First-principles data

We ran r2SCAN+rVV10 on tetragonal Nb2OTe2 [P4/mmm, tetragonal] and found that its highest magnetic moment on any atom is 0.37 μ_B, its magnetic polarization J is 0.00 T, its magnitude of the spin polarization at the Fermi level is 0.00 % and its lowest energy among non-FM spin configurations, referenced to FM is -7 meV per magnetic atom.
When monoclinic La3As4 [Cm, monoclinic] is calculated with r2SCAN+rVV10, the ρ_calc is 5.91 g/cm³, the ΔE vs. competing phases is 156 meV atom⁻¹, the cohesive energy E_c is 4.99 eV atom⁻¹ and the electronic DOS g(E_F) is 0.03 per eV per atom.
We ran DFT-r2SCAN on triclinic Nb2TaO5 [P-1, triclinic] and found that its average volume per atom is 13 Å^3/atom.
When orthorhombic WLiSbO6 [Pbcn, orthorhombic] is calculated with DD-r2SCANH with spin-orbit coupling, the theoretical bandgap energy is 5.4 eV.
We ran r2SCAN+rVV10 on triclinic AsF6B [P-1, triclinic] and found that its theoretical bandgap energy is 6.1 eV.
When the (110) face of tetragonal Pd5CoSi2 [P-4, tetragonal] is calculated with DFT-r2SCAN, the γ_surf is 1.3 J/m².
We ran r2SCAN+U on tetragonal NiCuKF6 [P4/nmm, tetragonal] and found that its enthalpy of formation is -2.2 eV atom⁻¹.
When orthorhombic CuPbO2 [Imma, orthorhombic] is calculated with SCAN, the magnetic moment is 0.0 μB/atom.